Computed values

Compound	Space group	Functional	Result
tetragonal SrPb₄	No. 139	rev-vdW-DF2	N(E) within ~0.2 eV of E_F 0.399 states/eV per atom
tetragonal TiZrNb₂Si₂	No. 107	DFT (PBEsol)	formation energy per atom -0.70 eV per atom
monoclinic BeSiBiSb	No. 9	SCAN+rVV10	volume per atom 25.5 A^3/atom
monoclinic MgZnHg₄Se₄Te₂	No. 8	HISS	volume per atom 29.1 A^3/atom
orthorhombic Hf₃MoZr₂C₂N₄	No. 38	DFT (r2SCAN)	formation energy per atom -1.41 eV per atom
Pd7Cu	Fm-3m	hybrid DFT (HSE06)	formation energy per atom -0.06 eV per atom
Zr4SbC2As	P-6m2	DFT (r2SCAN)	resistivity ρ at 300 K 83.8 micro-ohm cm
monoclinic Zn₂PbSeS₃	No. 8	PBEsol+D3	theoretical band gap 0.00 eV